Calculated properties

r2SCAN meta-GGA predicts that GaPtSc in Pnma has a formation energy of -1.15 eV/atom.
r2SCAN meta-GGA predicts that Co2Fe6Ta3Sc in P3m1 has a formation energy of -0.11 eV/atom.
r²SCAN+rVV10 gives BiRu2O5 in P21/m a formation energy of -1.05 eV/atom.
r2SCAN meta-GGA predicts that PdAl2O4 (palladium aluminate) in C2/m has a formation energy of -2.41 eV/atom.
r²SCAN+U predicts that SrFeSi2O6 in P21/c has a formation energy of -2.92 eV/atom.
r²SCAN+U predicts that TiGeMoO6 in Pc has a formation energy of -2.39 eV/atom.
r²SCAN+U+rVV10 predicts that Cu3La2O6 in Cmm2 has a formation energy of -1.87 eV/atom.
r2SCAN meta-GGA predicts that YSi5 in P-1 has a formation energy of -0.27 eV/atom.
r2SCAN meta-GGA gives zinc-blende silver bromide a formation energy of -0.42 eV/atom. When AgBr (bromargyrite, Fm-3m) is measured, the formation enthalpy is -100.4 kJ/mol (298 K).
r2SCAN meta-GGA predicts that AlCaO2 in P-1 has a formation energy of -2.95 eV/atom.
r²SCAN+rVV10 predicts that MoVScO7 in P-1 has a formation energy of -2.72 eV/atom.
r2SCAN meta-GGA gives Ti3CrC in Cmcm a formation energy of -0.32 eV/atom.
r2SCAN meta-GGA predicts that WTiSi in Fddd has a formation energy of -0.51 eV/atom.
r2SCAN meta-GGA gives NiCuSi2 in Immm a formation energy of -0.26 eV/atom.
r²SCAN+rVV10 gives Hg3AgLi5Sb4 in P-42m a formation energy of -0.37 eV/atom.
r2SCAN meta-GGA predicts that Ga8Si in P4_2/n has a formation energy of 0.13 eV/atom.